| compound | symmetry | case | method | remark | result |
|---|---|---|---|---|---|
| Nb5Cr | Cmmm, no. 65 | - | DFT-LDA | - | DOS near E_F (about ±0.4 eV) 1.263 states/eV per atom |
| La2AgAuIn2Ga4 | C2, no. 5 | - | r2SCAN+SOC | - | DOS near E_F (about ±0.4 eV) 0.300 states/eV per atom |
| RuMoSi4C6 | P3m1 | - | r2SCAN+SOC | - | DOS near E_F (about ±0.4 eV) 0.253 states/eV per atom |
| Hg6S5Se | C2/m, no. 12 | - | DFT (PBEsol) | - | DOS near E_F (about ±0.4 eV) 0.404 states/eV per atom |
| VMoP2 | Pmm2, no. 25 | periodic 1/1 multilayer | PBEsol+SOC | - | DOS near E_F (about ±0.4 eV) 0.514 states/eV per atom |
| TiCu3 | P4/mmm, no. 123 | - | DFT (PBEsol) | - | DOS near E_F (about ±0.4 eV) 1.361 states/eV per atom; electron spin polarization in an energy window around E_F 12.04 %; Hill shear modulus 33.93 GPa; E_Hill 94.52 GPa; elastic stiffness coefficient c11 161.9 GPa; elastic stiffness coefficient c12 138.8 GPa |
| CaMnRhAs2 | F222, no. 22 | - | DFT (PBEsol) | doubtful: it relaxed to a cell whose proportions differ from the given one's by over 8% | DOS near E_F (about ±0.4 eV) 0.610 states/eV per atom; ω_max(Γ) of the simulation cell 298.3 cm^-1 |
| CaMo2O5 | P21/m | -1.5% biaxial strain in the (100) plane | DFT (PBEsol) | doubtful: it relaxed to a cell whose proportions differ from the given one's by over 8% | DOS near E_F (about ±0.4 eV) 0.433 states/eV per atom; E_strain 4.598 meV atom⁻¹; ⟨σ_∥⟩ (tension positive) -3.930 GPa |
| Cu10InSn | C2/m | -2.4% biaxial strain in the (010) plane, other dimensions held | HSE12s | doubtful | DOS near E_F (about ±0.4 eV) 0.204 states/eV per atom |
| BaZnIn | C2/m, no. 12 | - | HSE06 hybrid DFT | - | DOS near E_F (about ±0.4 eV) 0.557 states/eV per atom |
| ZnTe | P63/mmc, no. 194 | - | r2SCAN+SOC | - | DOS near E_F (about ±0.4 eV) 0.287 states/eV per atom |
| Mn2Rh2BiSb | P-4m2, no. 115 | - | DFT (PBEsol) | - | DOS near E_F (about ±0.4 eV) 0.664 states/eV per atom; electron spin polarization in an energy window around E_F 12.85 %; ω_max(Γ) of the simulation cell 217.2 cm^-1; maximum site-projected spin moment 3.669 μB; E_mix (ref. MnRhSb and MnRhBi, both F-43m) 2.671 meV atom⁻¹ |
| CaYIr2Rh2 | Imm2 | - | HSE06 hybrid DFT | - | DOS near E_F (about ±0.4 eV) 0.495 states/eV per atom; ω_max(Γ) of the simulation cell 243.7 cm^-1; E_mix (ref. CaYIr4 and CaYRh4, both F-43m) -15.43 meV atom⁻¹ |
| TaNb4W | C2/m, no. 12 | - | DFT (PBEsol) | - | DOS near E_F (about ±0.4 eV) 1.167 states/eV per atom; Hill shear modulus 44.07 GPa; E_Hill 123.3 GPa; ω_max(Γ) of the simulation cell 219.9 cm^-1; E_mix (ref. Ta5W and Nb5W, both C2/m) 4.686 meV atom⁻¹; ν_VRH 0.399 |
| Pd2AgAu | P2/m, no. 10 | - | BEEF-vdW | - | DOS near E_F (about ±0.4 eV) 0.667 states/eV per atom; E_mix (ref. PdAg and PdAu, both R-3m) -14.60 meV atom⁻¹ |
| TiVS4 | P2/m, no. 10 | - | OFR2 | - | DOS near E_F (about ±0.4 eV) 0.432 states/eV per atom; electron spin polarization in an energy window around E_F 66.41 %; maximum site-projected spin moment 1.056 μB |
| CuO | P42/mmc, no. 131 | - | r2SCAN meta-GGA | - | DOS near E_F (about ±0.4 eV) 0.569 states/eV per atom |
| Hf2MnIr | I4/mmm, no. 139 | - | DFT (PBEsol) | - | DOS near E_F (about ±0.4 eV) 0.383 states/eV per atom |
| Ba3GaO5 | I4/mcm, no. 140 | - | DFT (PBEsol) | - | DOS near E_F (about ±0.4 eV) 1.024 states/eV per atom; Hill shear modulus 33.37 GPa; E_Hill 87.36 GPa; elastic stiffness coefficient c11 111.8 GPa; elastic stiffness coefficient c12 49.10 GPa; elastic stiffness coefficient c13 59.08 GPa |
| MgCu | P4/mmm, no. 123 | - | HSE12 | - | DOS near E_F (about ±0.4 eV) 0.228 states/eV per atom |
| Cu2NiCo | P4/mmm, no. 123 | - | r2SCAN+rVV10 | - | DOS near E_F (about ±0.4 eV) 0.800 states/eV per atom; electron spin polarization in an energy window around E_F -65.09 %; maximum site-projected spin moment 2.086 μB |
| In4Sn | C2/m, no. 12 | - | DFT (PBEsol) | - | DOS near E_F (about ±0.4 eV) 0.462 states/eV per atom |
| Mo2Pt2Se7Te | P3m1, no. 156 | - | r2SCAN meta-GGA | doubtful: a missing or small moment may come from starting with too little spin, or none | DOS near E_F (about ±0.4 eV) 0.472 states/eV per atom |
| Y2Ag3AuIn2 | P-4m2 | - | r2SCAN+rVV10 | - | DOS near E_F (about ±0.4 eV) 0.347 states/eV per atom |